DFT results

Q: What does DFT-r2SCAN give for Sn_Si at the (131) twin boundary in C54 TiSi2 (most stable solute position, coverage one atom per 0.73 nm², lattice setting a ≤ b ≤ c)?
A: The shortest Sn-Si distance from the solute is 2.65 Å, the shortest Sn-Ti distance from the solute is 2.70 Å, the Bader charge of the Sn solute is -0.16 e and the Voronoi volume of the Sn solute is 15.7 Å³.